[r2SCAN and r2SCAN+rVV10] AgPb4O4Cl [P4/n, No. 85]: static permittivity = 12.4
[r²SCAN] Ruddlesden-Popper Sr2HfO4 [I4/mmm]: static permittivity = 66.3
[r2SCAN and r2SCAN+rVV10] SrAg2SnSeS3 [P1, No. 1]: static permittivity = 14.0
[r²SCAN] Na4BeAlSi4O12Cl [I-4, No. 82]: static permittivity = 4.8